Simulation summary

At the HSE06 level, Fe$_{13}$Ge$_{3}$ in Pm$\bar{3}$m (+1.5% axial strain in the [111] direction) (remark: doubtful) shows a mean atomic volume of 12.7 Å³/atom.
According to HSE06, CaRh$_{3}$Ge$_{2}$ in P6/mmm (-3% [0001] uniaxial strain, lateral dimensions fixed) has a strain-induced change in total energy of 15.83 meV atom⁻¹ and an applied uniaxial stress (σ > 0 for tension) of -10.14 GPa.